Computed values

1. a regular In atom (as a self-trapping site) near the interface of amorphous HfO2 on amorphous In3GaZn2O8, 6.2 Å into the amorphous In3GaZn2O8 from interface 2, at a site bonded to 4 O: hybrid DFT (HSE06) (remark: one site in one model; shallow levels aren't counted) charge state stable throughout the band gap of amorphous In₃GaZn₂O₈ 0.00 e